Within PET-OMat-S (machine-learned potential), ordered In0.2Ga0.4Al0.4N (R3m, No. 160) (-2.4% biaxial strain in the (11-20) plane) is found to have an energy relative to the unstrained cell of 16.48 meV/atom and a mean in-plane stress, positive in tension of -9.154 GPa.